Calculated properties

When Ta2Co3Cu (R-3m, no. 166) is calculated with GGA-PBEsol, the minimum optical phonon frequency ω_min at the Γ point (imaginary modes negative) is -83.11 cm⁻¹.
When CdHg4Se2Te3 (I-4m2, no. 119) is calculated with DFT-LDA, the minimum optical phonon frequency ω_min at the Γ point (imaginary modes negative) is 18.07 cm⁻¹.
When Ni3P2 (P-4m2, no. 115) is calculated with GGA-PBEsol, the minimum optical phonon frequency ω_min at the Γ point (imaginary modes negative) is 121.5 cm⁻¹.
We ran GGA-PBEsol on alpha-NbO2 (I4_1/a, no. 88) (-1% (001) biaxial strain) and found that its minimum optical phonon frequency ω_min at the Γ point (imaginary modes negative) is 63.41 cm⁻¹.
We ran PET-OMat-S (machine-learned potential) on NiAgAl3 (Cm) and found that its minimum optical phonon frequency ω_min at the Γ point (imaginary modes negative) is 96.48 cm⁻¹.
We ran GGA-PBEsol on TiRuNi2Ge2 (P4mm, no. 99) and found that its minimum optical phonon frequency ω_min at the Γ point (imaginary modes negative) is 79.18 cm⁻¹.
We ran GGA-PBEsol on TaCoNi (Cmcm, no. 63) and found that its minimum optical phonon frequency ω_min at the Γ point (imaginary modes negative) is 115.9 cm⁻¹.
When C4Cl3CoO4Ge (R3, no. 146) (at p = 0.5 GPa) is calculated with SevenNet-l3i5+D3(BJ) (machine-learned potential), the minimum optical phonon frequency ω_min at the Γ point (imaginary modes negative) is 50.72 cm⁻¹.
We ran MACE-MPA-0 (machine-learned potential) on LaAlTiO5 (C2/c, no. 15) and found that its minimum optical phonon frequency ω_min at the Γ point (imaginary modes negative) is 50.64 cm⁻¹.
When Na2CaSiSe4 (I-42m, no. 121) is calculated with GGA-PBEsol (remark: doubtful: two programs disagree under PBEsol), the minimum optical phonon frequency ω_min at the Γ point (imaginary modes negative) is -38.11 cm⁻¹.
We ran r2SCAN+D3(BJ) on C12H12S4 (P2_1/c, no. 14) and found that its minimum optical phonon frequency ω_min at the Γ point (imaginary modes negative) is 18.65 cm⁻¹.
When Sn3Pb3Se5Te (P3m1, no. 156) is calculated with MACE-MPA-0 (machine-learned potential), the minimum optical phonon frequency ω_min at the Γ point (imaginary modes negative) is 26.03 cm⁻¹.
When SrCd3Al2 (P6/mmm, no. 191) is calculated with SevenNet-0 (machine-learned potential), the minimum optical phonon frequency ω_min at the Γ point (imaginary modes negative) is 25.23 cm⁻¹.
We ran MACE-MPA-0 (machine-learned potential) on double perovskite Ca2LaNbO6 and found that its minimum optical phonon frequency ω_min at the Γ point (imaginary modes negative) is -60.09 cm⁻¹.
When HfMoNb (I4mm, no. 107) is calculated with GGA-PBEsol, the minimum optical phonon frequency ω_min at the Γ point (imaginary modes negative) is 122.4 cm⁻¹.
We ran SevenNet-l3i5 (machine-learned potential) on MnPtCo2 (P4/mmm, no. 123) and found that its minimum optical phonon frequency ω_min at the Γ point (imaginary modes negative) is 49.31 cm⁻¹.
When LuYAl6 (P4/mmm, no. 123) is calculated with PET-OMAD-S (machine-learned potential), the minimum optical phonon frequency ω_min at the Γ point (imaginary modes negative) is 113.4 cm⁻¹.
We ran PET-OMat-S+D3(BJ) (machine-learned potential) on Al2TeS4 (C2/m, no. 12) and found that its minimum optical phonon frequency ω_min at the Γ point (imaginary modes negative) is 61.20 cm⁻¹.
We ran MACE-MPA-0 (machine-learned potential) on NiAu2InBi (P3m1, no. 156) and found that its minimum optical phonon frequency ω_min at the Γ point (imaginary modes negative) is 17.48 cm⁻¹.
When Ti5Cr (Cmmm, no. 65) is calculated with MACE-MPA-0 (machine-learned potential), the minimum optical phonon frequency ω_min at the Γ point (imaginary modes negative) is 92.74 cm⁻¹.
We ran HSE06 hybrid DFT on W4PdGaS8 (F-43m, no. 216) and found that its minimum optical phonon frequency ω_min at the Γ point (imaginary modes negative) is 26.40 cm⁻¹.
We ran HSE06+D3(BJ) on YTaS4 (P2/m, no. 10) and found that its minimum optical phonon frequency ω_min at the Γ point (imaginary modes negative) is -115.5 cm⁻¹.
We ran MACE-MPA-0 (machine-learned potential) on Ba3Bi2 (R-3c, no. 167) and found that its minimum optical phonon frequency ω_min at the Γ point (imaginary modes negative) is 33.99 cm⁻¹.
When Be3Zn3Se5Te (P3m1, no. 156) is calculated with GGA-PBEsol, the minimum optical phonon frequency ω_min at the Γ point (imaginary modes negative) is 29.44 cm⁻¹.
We ran MACE-MPA-0 (machine-learned potential) on CoNiInSb (Pmma) and found that its minimum optical phonon frequency ω_min at the Γ point (imaginary modes negative) is 49.96 cm⁻¹.
When CuNi7Sn8 (P-3m1) is calculated with SevenNet-0 (machine-learned potential), the minimum optical phonon frequency ω_min at the Γ point (imaginary modes negative) is 42.66 cm⁻¹.
When BaCuSF (P4/nmm, no. 129) is calculated with GGA-PBEsol, the minimum optical phonon frequency ω_min at the Γ point (imaginary modes negative) is 54.33 cm⁻¹, the average ε_∞ is 5.790 and the direction-averaged n(0) is 2.406.
When AgIn4I5 (R-3m, no. 166) is calculated with GGA-PBEsol, the minimum optical phonon frequency ω_min at the Γ point (imaginary modes negative) is 25.29 cm⁻¹.
We ran PET-MAD-S 1.6 (machine-learned potential) on Ag5Si (Amm2, no. 38) and found that its minimum optical phonon frequency ω_min at the Γ point (imaginary modes negative) is 45.97 cm⁻¹.
When Ge4Sn2S3Te3 (P3m1, no. 156) is calculated with PET-OMAD-S (machine-learned potential), the minimum optical phonon frequency ω_min at the Γ point (imaginary modes negative) is -56.76 cm⁻¹.
We ran r2SCAN+D3(BJ) on β-InSe (P63/mmc) (+1% biaxial strain in the (0001) plane) and found that its minimum optical phonon frequency ω_min at the Γ point (imaginary modes negative) is 17.22 cm⁻¹.
When Zr2N2O (I4/mmm, no. 139) (+1% (100) biaxial strain) is calculated with GGA-PBEsol, the minimum optical phonon frequency ω_min at the Γ point (imaginary modes negative) is 161.9 cm⁻¹, the average ε_∞ is 5.920 and the direction-averaged n(0) is 2.433.